DFT results

1. cadmium zinc sulfide (Cd$_4$ZnS$_5$) in I$\bar{4}$m2, no. 119: HSE06 hybrid DFT computed direct band gap 2.233 eV
2. intermetallic CsNa$_2$Bi in Pmmn, no. 59, -1% uniaxial strain along [010]: r2SCAN meta-GGA volume per atom 41.2 Å3/atom
3. Ca$_2$K$_2$SbAs in P4mm, no. 99: r2SCAN meta-GGA (remark: doubtful) harmonic mean of the directional hole effective masses 3.485 mₑ
4. intermetallic WAl$_2$Cu in P4/mmm, no. 123: SG4 volume per atom 14.1 Å3/atom